First-principles data

non-crystalline Ti0.91Zr0.09Ox by r2SCAN+rVV10 (remark: a learned potential made the glass) → density 4.149 g/cm³, Young's modulus 126 GPa, mean coordination of the cations 5.87, mean bond length 1.971 Å, formation energy -3.32 eV/atom
amorphous Ta32Zr31Y19Hf18 oxide by r²SCAN (remark: a learned potential made the glass) → static dielectric constant 20.3
non-crystalline La0.61Zr0.39O1.7 by r2SCAN with HSE06's shift (remark: a learned potential made the glass) → theoretical Tauc gap 5.13 eV, refractive index at 633 nm 2.115
non-crystalline Zr0.58Bi0.31Ti0.11O1.85 by r2SCAN with HSE06's shift (remark: a learned potential made the glass) → theoretical Tauc gap 3.78 eV, refractive index at 633 nm 2.325
non-crystalline S0.82Si0.18 by HSE06 (remark: a learned potential made the glass) → theoretical gap without tail states 3.53 eV
non-crystalline Te0.6S0.32As0.08 by r2SCAN with HSE06's shift (remark: a learned potential made the glass) → refractive index at 1550 nm 4.205
non-crystalline Si0.52La0.35Zr0.13O1.82 by r2SCAN with HSE06's shift (remark: a learned potential made the glass) → theoretical Tauc gap 6.02 eV, refractive index at 633 nm 1.812
non-crystalline Te0.4S0.37Ge0.18As0.05 by r²SCAN (remark: a learned potential made the glass) → static dielectric constant 15.1
non-crystalline Sb-Te (40 at.% Te, balance Sb) by r2SCAN with HSE06's shift (remark: a learned potential made the glass; this method failed a lab check: Tauc gap, between like materials) → theoretical Tauc gap 0.448 eV
non-crystalline Si0.52K0.3P0.1B0.08O1.56 by r2SCAN with HSE06's shift (remark: a learned potential made the glass) → theoretical Tauc gap 6.55 eV, refractive index at 633 nm 1.483
amorphous Ge35Sb9Se31Te25 by r²SCAN (remark: a learned potential made the glass) → static dielectric constant 28.1
non-crystalline Ba0.38B0.31Si0.31O1.47 by r2SCAN with HSE06's shift (remark: a learned potential made the glass) → theoretical Tauc gap 6.17 eV, refractive index at 633 nm 1.643
amorphous Si37Mg36Al27 oxide by HSE06 (remark: a learned potential made the glass) → theoretical gap with tail states 5.40 eV
amorphous Hf52Si48 oxynitride with 50% N by r²SCAN (remark: a learned potential made the glass) → static dielectric constant 15.7
a-W0.58Ir0.25Fe0.17 by r²SCAN (remark: a learned potential made the glass) → density 18.03 g/cm³, mean coordination 12.5, mean bond length 2.791 Å, formation energy 0.181 eV/atom
amorphous Hf85Lu9Sr6 oxide by r²SCAN (remark: a learned potential made the glass) → static dielectric constant 18.3